When the gas-phase ion-pair formation e⁻ + MgCp(NEt2) → Mg(NEt2)⁺ (rearranged) + Cp⁻ + e⁻ is calculated with r2SCAN-D4//ωB97X-D3(BJ) (remark: not checked against measurements), the thermochemical threshold energy at 0 K is 8.39 eV.
When the point defect B_N in BN in No. 216 (total magnetization (μB): 0 for q = +2, 1 for q = +1) is calculated with r²SCAN (remark: the spin is unsure; one charge would lose its carrier to a band), the mass-weighted displacement ΔQ between the charge states (+2/+1) is 0.76 amu^½ Å and the largest displacement of an atom between the charge states (+2/+1) is 0.17 Å.
When one adsorbed Pt atom on an Ir(100) substrate is calculated with transition-state theory on PBEsol with r2SCAN+rVV10's prefactor (remark: the same calculation in r2SCAN+rVV10 missed its lab check on barriers), the rate per path of hopping in the easiest direction (25 °C) is 1.6e-06 s⁻¹, the rate per path of hopping in the easiest direction (100 °C) is 0.0069 s⁻¹, the rate per path of hopping in the easiest direction (250 °C) is 98 s⁻¹ and the rate per path of hopping in the easiest direction (400 °C) is 20000 s⁻¹.
We ran RPBE ΔSCF on r2SCAN+rVV10 geometries on a C atom (in C2H6Al; bonded to 3 H and Al, and to Mo of the surface) of the adsorbed product of the step AlHMe2 → AlMe2* + H* on bare Mo(110) slab (coverage = 0.89/nm2) (remark: its lab check passed, but had no case like this; the product may have lower forms) and found that its core-level C 1s binding energy (from the Fermi level, calibrated to one measured line) is 283.43 eV.
We ran CCSD(T)//ωB97X-D3(BJ) on the gas-phase ion-pair formation e⁻ + Si(NMe2)2(OH) → Si(NMe2)2⁺ + OH⁻ + e⁻ (remark: not checked against measurements) and found that its thermochemical threshold energy at 0 K is 9.18 eV.
When Ge on Si's site next to interstitial K in α-quartz SiO2 in P3221 (charge 0, spin 1/2, about C1 symmetry, nucleus: O with 1 Si at 1.60 Å, 1 Ge at 1.83 Å and 1 K at 2.88 Å, 1.83 Å from the atom with the most spin) is calculated with DD-PBE0 on HSE06 geometries (remark: this charge is never the stable one), the isotropic ¹⁷O hyperfine coupling a is -17.4 MHz, the axial ¹⁷O hyperfine coupling b (A∥ = a + 2b) is -3.74 MHz, the quadrupole coupling eQVzz/h of ¹⁷O is -5.81 MHz and the net spin on the atom (in its Voronoi cell) is 0.020 electrons.
We ran r2SCAN on HSE06 geometries on Ge on Si's site next to Ge on Si's site in β-Si3N4 in P63/m (charge -1, spin 1/2, about C1 symmetry, nucleus: Si with 4 N at 1.65 to 1.74 Å, 3.02 Å from the atom with the most spin) (remark: this charge is never the stable one; the isotropic part lacks core polarization) and found that its isotropic ²⁹Si hyperfine coupling a is -42.5 MHz and its axial ²⁹Si hyperfine coupling b (A∥ = a + 2b) is -4.50 MHz.
We ran HSE on the point defect W_i in Mg3CdTe4 in No. 215 (alloy with ordered site occupancies) and found that its distance from the W atom to its nearest neighbour, Te (charge +3) is 2.94 Å, its distance from the W atom to its nearest neighbour, Cd (charge +2) is 2.91 Å, its distance from the W atom to its nearest neighbour, Cd (charge +1) is 2.87 Å and its distance from the W atom to its nearest neighbour, Cd (charge 0) is 2.69 Å.